| Compound | System | Method | Remark | Transition level above valence band of Si0.25Ge0.75 (0/-1) [eV] |
|---|---|---|---|---|
| interstitial H near the interface of SiO2 on relaxed Si0.25Ge0.75(001) | a-SiO2, 1.0 Å from interface 2, bonding 1 Ge + 1 Si (charge +1) / 1 Si (charge -1) | r2SCAN | one site in one model; a metastable level in HSE06; its depth differs with its charge; the same calculation in HSE06 missed its lab check | 0.17 |